Task: estimate the r2SCAN meta-GGA result for the point defect Se_i⁰ in Zn3Cd3S4Se2 in P1, triclinic (simulation box of 36 atoms).
Answer: maximum host-atom displacement Δr_max 1.205 Å

Task: estimate the r2SCAN meta-GGA result for the point defect Si_i⁰ in LaZnSi (lanthanum zinc silicide) in P63/mmc, hexagonal (simulation box of 36 atoms).
Answer: maximum host-atom displacement Δr_max 1.097 Å

Task: estimate the r2SCAN meta-GGA result for the point defect Si_i⁰ in La2RhSi3 (lanthanum rhodium silicide) in P6/mmm, hexagonal (simulation box of 24 atoms).
Answer: maximum host-atom displacement Δr_max 2.197 Å

Task: estimate the r2SCAN meta-GGA result for the point defect O_i⁰ in NiGaSn intermetallic in F-43m, cubic (simulation box of 24 atoms).
Answer: maximum host-atom displacement Δr_max 0.065 Å